With HSE12s, we obtain for CuBiS2 [I-42d, tetragonal] a calculated smallest direct gap of 1.604 eV. Measurements on CuBiS2 (Pnma) find a band gap of 1.65 eV.
With M06, we obtain for BaAgP [P-6m2, hexagonal] (-3% uniaxial deformation along [0001]) a calculated band gap of 1.40 eV.
With r²SCAN0+SOC, we obtain for Ba4SeS2Te [Pmmm, orthorhombic] (under uniaxial strain of +1.5% in the [001] direction, other dimensions fixed) a calculated smallest direct gap of 3.365 eV.
With DFT-r2SCAN, we obtain for Nb8CuAg3 [I4mm, tetragonal] a density of states within about 0.4 eV of the Fermi level of 0.787 states/eV per atom, a shear modulus (Hill average) of 28.28 GPa, a Young's modulus (Hill average) of 80.22 GPa, a highest zone-centre vibration of the computed cell of 236.6 cm⁻¹, an energy of mixing from Nb2Cu and Nb2Ag in the P4/nmm structure of 13.62 meV/atom and a Poisson's ratio (Hill average) of 0.418.